Calculated properties

bare CoSi2(111), ending in a Si-Co-Si trilayer, Co atom (bonded to 4 C and Co) of intact adsorbed Co2(CO)8, coverage 0.91 per nm²; r2SCAN ΔSCF on r2SCAN+rVV10 geometries (remark: not checked against measurements; at best metastable, as a reacted form is lower; less sure for a transition metal in a compound); initial-state part of the Co 2p3/2 shift (relative to Co bonded to 5 C and Co in gaseous Co2(CO)8, after adding the adsorbate-free surface's work function) 0.50 eV
clean Ge(100)-p(2×2) with buckled dimers, Co atom (bonded to 7 C, and to Ge of the surface) of intact adsorbed CoCp(CO)2, coverage 0.78 per nm²; r2SCAN ΔSCF on r2SCAN+rVV10 geometries (remark: not checked against measurements; less sure for a transition metal in a compound); initial-state part of the Co 2p3/2 shift (relative to Co bonded to 7 C in gaseous CoCp(CO)2) 2.07 eV